We ran hybrid DFT (HSE06) on MgK2BrClI2 (Immm) (remark: doubtful: the cell and its end members may not have kept one structure) and found that its energy of mixing from K2MgCl2I2 and K2MgBr2I2 in the I4/mmm structure is 0.569 meV/atom.